Relaxed structures from a DFT study of these cases:
- a 2-atom Co cluster on α-cristobalite SiO2(101) with 4.9 single silanols per nm²
- a single Co adatom on α-cristobalite SiO2(101) with 4.9 single silanols per nm²
- a 3-atom Co cluster on α-cristobalite SiO2(101) with 4.9 single silanols per nm²
- a 4-atom Co cluster on α-cristobalite SiO2(101) with 4.9 single silanols per nm²
- a 5-atom Co cluster on α-cristobalite SiO2(101) with 4.9 single silanols per nm²
- a 6-atom Co cluster on α-cristobalite SiO2(101) with 4.9 single silanols per nm²

They can include metastable forms and reference structures, such as a clean host or a free molecule. Learned potentials proposed many of the starting structures, and made any amorphous part.

A slab (Co2H16O64Si32, net moment 4 μB), relaxed in r2SCAN+rVV10 with the first 40 atoms held:
114
Lattice="12.8567 0 0 -2.0524 12.6918 0 0 0 26.8" pbc="T T F"
H 7.08 2.814 2
H 3.353 5.987 2
H -0.375 9.16 2
H 8.755 12.333 2
H 1.73 0.184 2.474
H 10.859 3.357 2.474
H 7.132 6.53 2.474
H 3.405 9.703 2.474
O 5.86 1.102 3.332
O 2.133 4.275 3.332
O 11.262 7.448 3.332
O 7.535 10.621 3.332
Si 6.589 2.542 3.355
Si 2.862 5.715 3.355
Si -0.866 8.888 3.355
Si 8.264 12.061 3.355
Si 2.254 0.294 3.843
O 9.267 0.518 3.774
Si 11.383 3.467 3.843
O 5.539 3.691 3.774
Si 7.656 6.64 3.843
O 1.812 6.864 3.774
Si 3.929 9.813 3.843
O 10.941 10.037 3.774
O 0 2.816 3.898
O 9.129 5.989 3.898
O 5.402 9.162 3.898
O 1.675 12.335 3.898
Si 5.232 0.017 4.345
O 2.383 1.84 4.29
Si 1.505 3.19 4.345
O 11.512 5.013 4.29
Si 10.634 6.363 4.345
O 7.785 8.186 4.29
Si 6.907 9.536 4.345
O 4.058 11.359 4.29
O 7.806 2.578 4.414
O 4.078 5.75 4.414
O 0.351 8.923 4.414
O 9.48 12.096 4.414
Si 5.375 4.891 4.849
Si 9.105 1.718 4.852
O 10.406 2.677 4.865
O 6.682 5.842 4.867
Si 1.654 8.066 4.851
O 2.954 9.023 4.864
Si 10.779 11.237 4.858
O -0.775 12.193 4.863
O 5.26 0.663 5.822
O 1.531 3.831 5.825
O 10.628 6.995 5.834
O 6.926 10.195 5.812
O 8.915 1.139 6.349
O 5.154 4.307 6.338
O 1.489 7.49 6.353
O 10.594 10.668 6.359
O 0.071 2.167 7.235
O 1.749 11.692 7.231
Si 4.59 0.414 7.263
Si 0.869 3.574 7.268
O 9.222 5.356 7.317
Si 9.987 6.786 7.299
O 5.537 8.506 7.25
Si 6.281 9.945 7.265
O 3.573 1.624 7.598
O -0.145 4.787 7.613
O 5.234 11.132 7.6
O 8.986 7.989 7.668
Si 9.394 1.339 7.883
Si 5.652 4.504 7.863
Si 1.996 7.714 7.878
Si 11.079 10.873 7.896
O 10.87 0.739 8.12
O 7.117 3.849 8.056
O 3.466 7.111 8.132
O -0.302 10.262 8.12
O 5.819 6.063 8.24
O 9.502 2.908 8.262
O 2.086 9.278 8.252
O -1.654 12.444 8.263
O 5.748 0.433 8.393
Si 12.413 1.122 8.374
O 2.023 3.598 8.4
Si 8.643 4.266 8.36
O 11.195 6.805 8.386
Si 5.021 7.462 8.387
O 7.456 10.016 8.365
Si 1.24 10.649 8.37
Si -0.333 5.95 8.713
Si 5.014 12.255 8.749
O 8.344 0.555 8.831
Si 3.344 2.734 8.756
O 4.612 3.738 8.837
O 0.948 6.915 8.824
Si 8.742 9.132 8.809
O 10.041 10.101 8.861
O -0.237 1.821 9.832
O 8.839 4.962 9.826
O 1.461 11.331 9.833
O 5.263 8.111 9.855
H 0.644 1.732 10.218
O 3.005 2.015 10.174
O -0.689 5.281 10.177
H 6.179 8.113 10.176
O 8.294 8.501 10.221
H 2.351 11.251 10.201
O 4.661 11.556 10.174
H 3.404 1.157 10.353
H -0.398 4.384 10.385
H 5.143 10.762 10.426
H 8.283 4.771 10.59
H 8.859 7.842 10.724
Co 10.395 6.041 11.011
Co 9.385 6.742 12.776

A slab (Co2H16O64Si32, net moment 4 μB), relaxed in r2SCAN+rVV10 with the first 40 atoms held:
114
Lattice="12.8567 0 0 -2.0524 12.6918 0 0 0 26.8" pbc="T T F"
H 7.08 2.814 2
H 3.353 5.987 2
H -0.375 9.16 2
H 8.755 12.333 2
H 1.73 0.184 2.474
H 10.859 3.357 2.474
H 7.132 6.53 2.474
H 3.405 9.703 2.474
O 5.86 1.102 3.332
O 2.133 4.275 3.332
O 11.262 7.448 3.332
O 7.535 10.621 3.332
Si 6.589 2.542 3.355
Si 2.862 5.715 3.355
Si -0.866 8.888 3.355
Si 8.264 12.061 3.355
Si 2.254 0.294 3.843
O 9.267 0.518 3.774
Si 11.383 3.467 3.843
O 5.539 3.691 3.774
Si 7.656 6.64 3.843
O 1.812 6.864 3.774
Si 3.929 9.813 3.843
O 10.941 10.037 3.774
O 0 2.816 3.898
O 9.129 5.989 3.898
O 5.402 9.162 3.898
O 1.675 12.335 3.898
Si 5.232 0.017 4.345
O 2.383 1.84 4.29
Si 1.505 3.19 4.345
O 11.512 5.013 4.29
Si 10.634 6.363 4.345
O 7.785 8.186 4.29
Si 6.907 9.536 4.345
O 4.058 11.359 4.29
O 7.806 2.578 4.414
O 4.078 5.75 4.414
O 0.351 8.923 4.414
O 9.48 12.096 4.414
Si 5.377 4.894 4.841
Si 1.653 8.062 4.845
Si 9.098 1.72 4.851
O 10.409 2.667 4.867
O 6.682 5.847 4.862
O 2.95 9.025 4.863
Si 10.783 11.236 4.86
O -0.776 12.197 4.862
O 5.21 0.661 5.827
O 1.553 3.811 5.832
O 10.664 6.971 5.843
O 6.955 10.2 5.812
O 8.833 1.171 6.348
O 5.159 4.314 6.324
O 1.487 7.439 6.326
O 10.642 10.656 6.365
O 5.497 8.537 7.2
Si 4.583 0.497 7.304
O 0.035 2.245 7.295
Si 0.901 3.617 7.288
O 9.246 5.337 7.331
Si 10.04 6.747 7.312
Si 6.284 9.948 7.25
O 1.714 11.787 7.354
O -0.098 4.858 7.57
O 9.037 7.968 7.643
O 5.26 11.149 7.583
O 3.616 1.724 7.676
Si 5.689 4.552 7.83
Si 2.004 7.707 7.835
Si 9.357 1.329 7.869
Si 11.086 10.902 7.911
O 10.83 0.688 7.965
O 7.137 3.854 8
O 3.471 7.097 8.103
O 2.107 9.293 8.095
O 5.891 6.123 8.158
O -0.299 10.299 8.218
O -1.698 12.485 8.222
Si 12.334 1.132 8.321
O 9.495 2.878 8.323
Si 5.023 7.472 8.33
O 5.792 0.474 8.376
O 2.023 3.609 8.443
Si 8.651 4.259 8.377
O 11.209 6.757 8.435
O 7.44 9.95 8.38
Si 1.264 10.633 8.384
Si 5.015 12.258 8.737
O 4.627 3.896 8.832
Si -0.282 5.948 8.75
O 0.956 6.986 8.835
Si 8.769 9.111 8.761
O 10.026 10.12 8.846
O 8.365 0.523 8.863
Si 3.401 2.837 8.856
O 12.387 1.771 9.848
O 8.78 4.97 9.838
O 5.252 8.127 9.803
H 12.372 2.738 9.933
O 1.643 11.066 9.934
H 6.158 8.095 10.14
H 2.594 11.187 10.131
O 4.598 11.508 10.128
O -0.414 5.122 10.151
O 8.398 8.416 10.187
O 3.366 2.266 10.345
H 8.888 7.628 10.438
H 5.05 10.687 10.35
H 8.585 4.442 10.615
H 2.644 1.638 10.655
H 0.153 5.383 10.879
Co 0.308 12.092 11.077
Co 0.65 0.723 11.303

A slab (Co2H16O64Si32, net moment 4 μB), relaxed in r2SCAN+rVV10 with the first 40 atoms held:
114
Lattice="12.8567 0 0 -2.0524 12.6918 0 0 0 26.8" pbc="T T F"
H 7.08 2.814 2
H 3.353 5.987 2
H -0.375 9.16 2
H 8.755 12.333 2
H 1.73 0.184 2.474
H 10.859 3.357 2.474
H 7.132 6.53 2.474
H 3.405 9.703 2.474
O 5.86 1.102 3.332
O 2.133 4.275 3.332
O 11.262 7.448 3.332
O 7.535 10.621 3.332
Si 6.589 2.542 3.355
Si 2.862 5.715 3.355
Si -0.866 8.888 3.355
Si 8.264 12.061 3.355
Si 2.254 0.294 3.843
O 9.267 0.518 3.774
Si 11.383 3.467 3.843
O 5.539 3.691 3.774
Si 7.656 6.64 3.843
O 1.812 6.864 3.774
Si 3.929 9.813 3.843
O 10.941 10.037 3.774
O 0 2.816 3.898
O 9.129 5.989 3.898
O 5.402 9.162 3.898
O 1.675 12.335 3.898
Si 5.232 0.017 4.345
O 2.383 1.84 4.29
Si 1.505 3.19 4.345
O 11.512 5.013 4.29
Si 10.634 6.363 4.345
O 7.785 8.186 4.29
Si 6.907 9.536 4.345
O 4.058 11.359 4.29
O 7.806 2.578 4.414
O 4.078 5.75 4.414
O 0.351 8.923 4.414
O 9.48 12.096 4.414
Si 10.773 11.235 4.847
Si 9.107 1.719 4.851
O 10.41 2.674 4.865
Si 5.379 4.894 4.858
O 6.682 5.846 4.863
Si 1.651 8.067 4.855
O 2.953 9.021 4.861
O -0.778 12.191 4.866
O 5.201 0.629 5.845
O 1.505 3.843 5.816
O 10.671 7.011 5.82
O 6.98 10.192 5.809
O 10.522 10.636 6.321
O 8.936 1.145 6.353
O 5.207 4.346 6.374
O 1.476 7.5 6.357
O 9.298 5.296 7.237
O 5.539 8.498 7.184
Si 6.32 9.915 7.243
Si 4.643 0.405 7.348
O 0.2 2.161 7.346
Si 0.91 3.614 7.289
Si 10.03 6.739 7.268
O 1.783 11.707 7.425
O 8.977 7.908 7.623
O 5.294 11.111 7.573
O 3.664 1.637 7.748
O -0.138 4.78 7.662
Si 11.093 10.781 7.827
Si 9.469 1.326 7.872
Si 5.74 4.561 7.894
Si 1.985 7.715 7.883
O -0.3 10.127 7.91
O 10.951 0.713 8.065
O 7.207 3.931 8.097
O 3.464 7.098 8.084
O -1.615 12.344 8.222
O 9.574 2.883 8.281
O 2.132 3.704 8.337
O 5.855 6.123 8.285
Si 5.002 7.492 8.34
O 2.096 9.267 8.293
O 5.898 0.421 8.366
Si 12.499 1.041 8.364
Si 8.756 4.271 8.375
O 11.196 6.791 8.386
O 7.472 9.932 8.374
Si 1.164 10.591 8.438
Si 5.137 12.228 8.733
O 8.471 0.508 8.845
Si 3.425 2.847 8.786
Si -0.339 5.95 8.772
O 0.96 6.902 8.838
Si 8.774 9.052 8.754
O 10.068 10.019 8.824
O 4.715 3.797 8.89
O 8.961 4.955 9.837
O 5.194 8.25 9.777
O -0.068 1.665 9.857
O 1.008 11.106 9.944
H 4.936 10.414 10.056
O 4.984 11.383 10.145
H 9.848 4.892 10.214
O -0.704 5.315 10.226
H 6.075 8.181 10.171
O 8.397 8.372 10.182
O 3.005 2.315 10.295
H 2.06 2.091 10.356
H 8.818 7.538 10.41
H 1.722 11.591 10.45
H 12.497 1.135 10.604
H -0.032 4.814 10.694
Co 4.213 1.068 11.366
Co 3.72 12.261 11.544

A slab (Co2H16O64Si32, net moment 4 μB), relaxed in r2SCAN+rVV10 with the first 40 atoms held:
114
Lattice="12.8567 0 0 -2.0524 12.6918 0 0 0 26.8" pbc="T T F"
H 7.08 2.814 2
H 3.353 5.987 2
H -0.375 9.16 2
H 8.755 12.333 2
H 1.73 0.184 2.474
H 10.859 3.357 2.474
H 7.132 6.53 2.474
H 3.405 9.703 2.474
O 5.86 1.102 3.332
O 2.133 4.275 3.332
O 11.262 7.448 3.332
O 7.535 10.621 3.332
Si 6.589 2.542 3.355
Si 2.862 5.715 3.355
Si -0.866 8.888 3.355
Si 8.264 12.061 3.355
Si 2.254 0.294 3.843
O 9.267 0.518 3.774
Si 11.383 3.467 3.843
O 5.539 3.691 3.774
Si 7.656 6.64 3.843
O 1.812 6.864 3.774
Si 3.929 9.813 3.843
O 10.941 10.037 3.774
O 0 2.816 3.898
O 9.129 5.989 3.898
O 5.402 9.162 3.898
O 1.675 12.335 3.898
Si 5.232 0.017 4.345
O 2.383 1.84 4.29
Si 1.505 3.19 4.345
O 11.512 5.013 4.29
Si 10.634 6.363 4.345
O 7.785 8.186 4.29
Si 6.907 9.536 4.345
O 4.058 11.359 4.29
O 7.806 2.578 4.414
O 4.078 5.75 4.414
O 0.351 8.923 4.414
O 9.48 12.096 4.414
Si 1.653 8.067 4.849
Si 9.106 1.72 4.859
O 10.41 2.673 4.864
Si 5.373 4.891 4.853
O 6.679 5.842 4.864
O 2.953 9.024 4.863
Si 10.779 11.237 4.854
O -0.777 12.195 4.864
O 5.257 0.664 5.82
O 1.509 3.833 5.823
O 10.676 6.99 5.83
O 6.924 10.172 5.827
O 5.128 4.32 6.343
O 1.475 7.494 6.347
O 8.933 1.164 6.368
O 10.588 10.66 6.352
O 9.166 5.35 7.214
O 1.71 11.711 7.218
Si 4.569 0.423 7.253
O 0.054 2.198 7.274
Si 0.849 3.615 7.271
Si 9.977 6.748 7.262
O 5.476 8.51 7.253
Si 6.26 9.928 7.274
O 3.556 1.638 7.578
O -0.156 4.827 7.615
O 8.976 7.978 7.562
O 5.247 11.141 7.609
Si 9.361 1.393 7.918
Si 5.636 4.51 7.87
Si 1.945 7.734 7.878
Si 11.05 10.861 7.892
O 7.105 3.877 8.03
O -0.328 10.276 8.148
O 10.839 0.791 8.199
O 3.404 7.11 8.153
O 2.068 9.304 8.232
O 9.469 2.956 8.298
O 5.766 6.072 8.256
O -1.705 12.437 8.253
O 5.72 0.426 8.388
Si 12.394 1.126 8.371
O 2.017 3.63 8.384
Si 8.621 4.332 8.365
O 11.118 6.758 8.416
Si 4.958 7.463 8.388
O 7.422 9.943 8.401
Si 1.219 10.668 8.366
Si 3.323 2.747 8.735
Si 8.739 9.063 8.743
Si 4.996 12.267 8.749
O 8.308 0.585 8.839
O 4.605 3.723 8.845
Si -0.376 5.957 8.754
O 0.863 6.988 8.818
O 10.003 10.075 8.84
O 8.761 5.119 9.772
O 1.454 11.356 9.825
O -0.142 1.772 9.867
O 5.197 8.132 9.853
H 0.805 1.804 10.11
O 2.909 1.999 10.127
O 8.416 8.286 10.133
O -0.501 5.174 10.181
H 8.678 7.355 10.19
H 6.101 8.082 10.193
H 2.358 11.307 10.166
O 4.633 11.554 10.167
H 3.316 1.147 10.321
H 5.06 10.717 10.376
H 9.26 4.664 10.528
Co 11.592 3.169 10.847
H 11.744 5.475 10.876
Co 10.072 3.72 12.286

A slab (Co2H16O64Si32, net moment 4 μB), relaxed in r2SCAN+rVV10 with the first 40 atoms held:
114
Lattice="12.8567 0 0 -2.0524 12.6918 0 0 0 26.8" pbc="T T F"
H 7.08 2.814 2
H 3.353 5.987 2
H -0.375 9.16 2
H 8.755 12.333 2
H 1.73 0.184 2.474
H 10.859 3.357 2.474
H 7.132 6.53 2.474
H 3.405 9.703 2.474
O 5.86 1.102 3.332
O 2.133 4.275 3.332
O 11.262 7.448 3.332
O 7.535 10.621 3.332
Si 6.589 2.542 3.355
Si 2.862 5.715 3.355
Si -0.866 8.888 3.355
Si 8.264 12.061 3.355
Si 2.254 0.294 3.843
O 9.267 0.518 3.774
Si 11.383 3.467 3.843
O 5.539 3.691 3.774
Si 7.656 6.64 3.843
O 1.812 6.864 3.774
Si 3.929 9.813 3.843
O 10.941 10.037 3.774
O 0 2.816 3.898
O 9.129 5.989 3.898
O 5.402 9.162 3.898
O 1.675 12.335 3.898
Si 5.232 0.017 4.345
O 2.383 1.84 4.29
Si 1.505 3.19 4.345
O 11.512 5.013 4.29
Si 10.634 6.363 4.345
O 7.785 8.186 4.29
Si 6.907 9.536 4.345
O 4.058 11.359 4.29
O 7.806 2.578 4.414
O 4.078 5.75 4.414
O 0.351 8.923 4.414
O 9.48 12.096 4.414
Si 10.782 11.24 4.849
Si 9.105 1.718 4.853
O 10.405 2.676 4.865
Si 5.378 4.893 4.859
O 6.682 5.846 4.863
Si 1.646 8.064 4.853
O 2.952 9.015 4.864
O -0.775 12.197 4.862
O 5.249 0.653 5.827
O 1.531 3.837 5.82
O 10.637 7.006 5.823
O 6.948 10.163 5.83
O 1.401 7.493 6.343
O 10.604 10.668 6.348
O 8.913 1.139 6.351
O 5.207 4.338 6.369
O 0.034 2.193 7.217
O 5.437 8.525 7.215
Si 4.585 0.41 7.274
Si 0.841 3.597 7.252
O 9.18 5.374 7.275
Si 9.976 6.79 7.272
Si 6.249 9.923 7.261
O 1.748 11.684 7.254
O 3.572 1.624 7.608
O -0.172 4.811 7.575
O 8.974 8.004 7.616
O 5.248 11.154 7.56
Si 9.375 1.343 7.89
Si 5.634 4.568 7.919
Si 1.907 7.683 7.87
Si 11.073 10.908 7.879
O 3.376 7.051 8.032
O 10.853 0.758 8.148
O 9.476 2.92 8.248
O 7.111 3.966 8.206
O -0.324 10.285 8.155
O -1.66 12.478 8.233
O 5.741 6.131 8.299
O 2.036 9.245 8.258
O 5.746 0.426 8.401
Si 12.4 1.151 8.364
O 1.991 3.599 8.389
Si 8.666 4.3 8.372
O 11.145 6.802 8.384
Si 4.892 7.507 8.365
O 7.389 9.933 8.416
Si 1.23 10.637 8.389
Si 3.32 2.749 8.749
Si -0.406 5.919 8.734
Si 5.012 12.238 8.742
O 8.327 0.558 8.839
O 4.579 3.76 8.84
O 0.876 6.895 8.845
Si 8.752 9.133 8.756
O 9.992 10.163 8.818
O -0.222 1.842 9.822
O 5.034 8.294 9.772
O 8.994 4.941 9.868
O 1.47 11.307 9.854
H 9.942 4.972 10.108
O -0.82 5.166 10.124
O 4.688 11.46 10.132
H 0.681 1.79 10.166
O 2.959 2.035 10.166
O 8.629 8.353 10.185
H 4.952 10.53 10.189
H 2.374 11.256 10.193
H -0.417 4.31 10.31
H 3.384 1.197 10.373
H 5.533 7.839 10.527
Co 7.876 6.339 10.849
H 7.982 8.627 10.862
Co 6.342 6.883 12.278

A slab (Co2H16O64Si32, net moment 4 μB), relaxed in PBEsol with the first 40 atoms held:
114
Lattice="12.8567 0 0 -2.0524 12.6918 0 0 0 26.8" pbc="T T F"
H 7.08 2.814 2
H 3.353 5.987 2
H -0.375 9.16 2
H 8.755 12.333 2
H 1.73 0.184 2.474
H 10.859 3.357 2.474
H 7.132 6.53 2.474
H 3.405 9.703 2.474
O 5.86 1.102 3.332
O 2.133 4.275 3.332
O 11.262 7.448 3.332
O 7.535 10.621 3.332
Si 6.589 2.542 3.355
Si 2.862 5.715 3.355
Si -0.866 8.888 3.355
Si 8.264 12.061 3.355
Si 2.254 0.294 3.843
O 9.267 0.518 3.774
Si 11.383 3.467 3.843
O 5.539 3.691 3.774
Si 7.656 6.64 3.843
O 1.812 6.864 3.774
Si 3.929 9.813 3.843
O 10.941 10.037 3.774
O 0 2.816 3.898
O 9.129 5.989 3.898
O 5.402 9.162 3.898
O 1.675 12.335 3.898
Si 5.232 0.017 4.345
O 2.383 1.84 4.29
Si 1.505 3.19 4.345
O 11.512 5.013 4.29
Si 10.634 6.363 4.345
O 7.785 8.186 4.29
Si 6.907 9.536 4.345
O 4.058 11.359 4.29
O 7.806 2.578 4.414
O 4.078 5.75 4.414
O 0.351 8.923 4.414
O 9.48 12.096 4.414
Si 9.101 1.718 4.87
O 10.415 2.667 4.883
Si 5.38 4.895 4.854
O 6.689 5.847 4.879
Si 1.656 8.062 4.858
O 2.956 9.028 4.88
Si 10.784 11.234 4.875
O -0.77 12.198 4.88
O 5.202 0.655 5.84
O 1.548 3.794 5.848
O 6.97 10.21 5.813
O 10.667 6.96 5.856
O 8.838 1.192 6.387
O 5.154 4.339 6.352
O 1.498 7.444 6.351
O 10.641 10.658 6.393
O 5.481 8.546 7.189
Si 6.278 9.957 7.247
Si 4.566 0.513 7.325
O 0.001 2.252 7.345
Si 0.89 3.617 7.313
Si 10.038 6.736 7.33
O 9.238 5.322 7.361
O 1.666 11.816 7.389
O -0.103 4.879 7.569
O 9.022 7.96 7.643
O 5.245 11.163 7.559
O 3.621 1.766 7.692
Si 9.328 1.337 7.932
Si 5.667 4.591 7.871
Si 1.998 7.732 7.872
Si 11.065 10.9 7.954
O 10.806 0.699 8.062
O 7.108 3.869 8.06
O 2.098 9.324 8.124
O 5.897 6.162 8.215
O 3.467 7.13 8.186
O -0.319 10.299 8.293
O -1.722 12.485 8.279
O 5.774 0.482 8.408
Si 12.321 1.145 8.398
O 9.454 2.882 8.427
Si 8.624 4.278 8.442
Si 5.027 7.519 8.373
O 7.429 9.969 8.391
Si 1.247 10.661 8.443
O 2 3.622 8.484
O 11.197 6.76 8.472
Si -0.283 5.949 8.775
Si 8.742 9.093 8.775
Si 4.985 12.233 8.753
O 8.335 0.504 8.918
Si 3.392 2.857 8.902
O 4.592 3.958 8.879
O 0.946 7.007 8.877
O 10.005 10.103 8.894
O 5.3 8.234 9.824
O 12.428 1.761 9.937
O 8.753 5.035 9.89
H -0.436 2.739 10.027
O 1.665 11.081 9.995
H 6.242 8.214 10.112
O 4.538 11.414 10.11
O -0.406 5.106 10.176
O 8.321 8.366 10.184
H 4.914 10.515 10.216
H 2.642 11.201 10.155
H 8.706 7.483 10.342
O 3.374 2.292 10.397
H 2.717 1.546 10.688
H 8.57 4.506 10.683
H 0.195 5.37 10.891
Co 0.316 12.189 11.058
Co 0.794 0.662 11.317

A slab (Co2H16O64Si32, net moment 4 μB), relaxed in rev-vdW-DF2 with the first 40 atoms held:
114
Lattice="12.8567 0 0 -2.0524 12.6918 0 0 0 26.8" pbc="T T F"
H 7.08 2.814 2
H 3.353 5.987 2
H -0.375 9.16 2
H 8.755 12.333 2
H 1.73 0.184 2.474
H 10.859 3.357 2.474
H 7.132 6.53 2.474
H 3.405 9.703 2.474
O 5.86 1.102 3.332
O 2.133 4.275 3.332
O 11.262 7.448 3.332
O 7.535 10.621 3.332
Si 6.589 2.542 3.355
Si 2.862 5.715 3.355
Si -0.866 8.888 3.355
Si 8.264 12.061 3.355
Si 2.254 0.294 3.843
O 9.267 0.518 3.774
Si 11.383 3.467 3.843
O 5.539 3.691 3.774
Si 7.656 6.64 3.843
O 1.812 6.864 3.774
Si 3.929 9.813 3.843
O 10.941 10.037 3.774
O 0 2.816 3.898
O 9.129 5.989 3.898
O 5.402 9.162 3.898
O 1.675 12.335 3.898
Si 5.232 0.017 4.345
O 2.383 1.84 4.29
Si 1.505 3.19 4.345
O 11.512 5.013 4.29
Si 10.634 6.363 4.345
O 7.785 8.186 4.29
Si 6.907 9.536 4.345
O 4.058 11.359 4.29
O 7.806 2.578 4.414
O 4.078 5.75 4.414
O 0.351 8.923 4.414
O 9.48 12.096 4.414
Si 9.099 1.716 4.872
O 10.416 2.668 4.894
Si 5.378 4.89 4.861
O 6.69 5.847 4.889
Si 1.654 8.059 4.865
O 2.958 9.026 4.89
Si 10.783 11.233 4.878
O -0.768 12.198 4.89
O 5.212 0.666 5.84
O 1.551 3.814 5.845
O 6.959 10.206 5.822
O 10.668 6.977 5.854
O 8.828 1.159 6.378
O 5.147 4.305 6.351
O 1.477 7.432 6.355
O 10.625 10.639 6.388
O 5.502 8.517 7.215
Si 4.579 0.492 7.324
O 0.039 2.225 7.325
Si 0.898 3.614 7.312
O 9.255 5.312 7.348
Si 10.037 6.742 7.329
Si 6.279 9.945 7.265
O 1.717 11.766 7.371
O -0.122 4.853 7.598
O 5.232 11.14 7.594
O 3.589 1.714 7.701
O 9.005 7.955 7.655
Si 9.367 1.302 7.908
Si 5.699 4.531 7.865
Si 2.015 7.687 7.872
Si 11.091 10.873 7.941
O 10.844 0.64 7.997
O 7.147 3.807 8.02
O 3.483 7.047 8.131
O 5.93 6.106 8.207
O 2.153 9.279 8.151
O -0.291 10.243 8.233
O -1.66 12.46 8.274
O 5.788 0.489 8.414
Si 12.351 1.108 8.371
O 9.526 2.855 8.381
Si 8.662 4.237 8.414
Si 5.037 7.453 8.367
O 7.433 9.968 8.413
Si 1.273 10.612 8.421
O 2.021 3.629 8.479
O 11.198 6.774 8.474
Si -0.294 5.942 8.795
Si 8.753 9.095 8.795
Si 5.002 12.241 8.774
O 8.371 0.497 8.916
Si 3.393 2.828 8.9
O 4.637 3.882 8.887
O 0.962 6.976 8.89
O 10.031 10.094 8.898
O 5.254 8.132 9.846
O 12.416 1.718 9.915
O 8.775 4.969 9.88
H 12.355 2.691 10.022
O 1.605 11.071 9.985
O -0.44 5.117 10.207
H 6.173 8.101 10.185
O 8.358 8.385 10.222
H 2.564 11.19 10.2
O 4.568 11.47 10.164
H 4.985 10.607 10.343
O 3.346 2.253 10.398
H 8.821 7.56 10.448
H 2.694 1.531 10.688
H 8.611 4.425 10.666
H 0.16 5.367 10.926
Co 0.207 12.1 11.151
Co 0.677 0.574 11.477

A slab (Co2H16O64Si32, net moment 4 μB), relaxed in PBEsol with the first 40 atoms held:
114
Lattice="12.8567 0 0 -2.0524 12.6918 0 0 0 26.8" pbc="T T F"
H 7.08 2.814 2
H 3.353 5.987 2
H -0.375 9.16 2
H 8.755 12.333 2
H 1.73 0.184 2.474
H 10.859 3.357 2.474
H 7.132 6.53 2.474
H 3.405 9.703 2.474
O 5.86 1.102 3.332
O 2.133 4.275 3.332
O 11.262 7.448 3.332
O 7.535 10.621 3.332
Si 6.589 2.542 3.355
Si 2.862 5.715 3.355
Si -0.866 8.888 3.355
Si 8.264 12.061 3.355
Si 2.254 0.294 3.843
O 9.267 0.518 3.774
Si 11.383 3.467 3.843
O 5.539 3.691 3.774
Si 7.656 6.64 3.843
O 1.812 6.864 3.774
Si 3.929 9.813 3.843
O 10.941 10.037 3.774
O 0 2.816 3.898
O 9.129 5.989 3.898
O 5.402 9.162 3.898
O 1.675 12.335 3.898
Si 5.232 0.017 4.345
O 2.383 1.84 4.29
Si 1.505 3.19 4.345
O 11.512 5.013 4.29
Si 10.634 6.363 4.345
O 7.785 8.186 4.29
Si 6.907 9.536 4.345
O 4.058 11.359 4.29
O 7.806 2.578 4.414
O 4.078 5.75 4.414
O 0.351 8.923 4.414
O 9.48 12.096 4.414
Si 9.107 1.716 4.869
O 10.411 2.677 4.881
Si 5.38 4.892 4.874
O 6.689 5.847 4.88
Si 1.648 8.062 4.87
O 2.959 9.016 4.881
Si 10.786 11.241 4.862
O -0.768 12.2 4.878
O 5.254 0.655 5.834
O 1.538 3.841 5.825
O 10.626 7 5.836
O 6.949 10.148 5.845
O 8.919 1.148 6.382
O 5.203 4.348 6.398
O 1.4 7.51 6.378
O 10.618 10.688 6.378
O 0.001 2.206 7.215
Si 4.581 0.405 7.282
Si 0.83 3.605 7.254
O 9.148 5.386 7.317
Si 9.963 6.8 7.294
O 5.421 8.517 7.26
Si 6.242 9.915 7.282
O 1.753 11.666 7.262
O 3.55 1.616 7.602
O -0.185 4.83 7.559
O 8.971 8.032 7.636
O 5.239 11.16 7.557
Si 9.36 1.354 7.937
Si 1.886 7.689 7.924
Si 11.072 10.947 7.92
Si 5.609 4.569 7.964
O 3.357 7.056 8.106
O 10.844 0.777 8.23
O -0.33 10.321 8.241
O 9.459 2.933 8.31
O 7.087 3.966 8.276
O 2.014 9.249 8.342
O -1.657 12.52 8.285
O 5.742 0.445 8.418
Si 12.395 1.195 8.411
O 1.974 3.609 8.405
Si 8.646 4.319 8.436
O 5.721 6.13 8.372
O 11.133 6.822 8.415
Si 4.878 7.52 8.442
Si 1.236 10.666 8.449
O 7.374 9.947 8.455
Si 3.292 2.727 8.764
Si -0.432 5.903 8.755
Si 8.751 9.158 8.79
Si 4.994 12.227 8.76
O 8.317 0.547 8.887
O 4.555 3.74 8.882
O 0.854 6.882 8.899
O 9.98 10.207 8.859
O -0.187 1.93 9.851
O 8.996 4.965 9.935
O 5.039 8.311 9.853
O 1.525 11.381 9.893
H 0.75 1.889 10.148
H 9.968 4.992 10.149
O 11.973 5.097 10.115
O 4.621 11.42 10.134
O 2.892 1.979 10.166
H -0.534 4.188 10.223
O 8.659 8.399 10.244
H 4.882 10.472 10.172
H 2.465 11.345 10.178
H 3.24 1.075 10.296
H 5.608 7.833 10.581
Co 7.924 6.463 10.797
H 7.92 8.586 10.89
Co 6.502 6.834 12.144
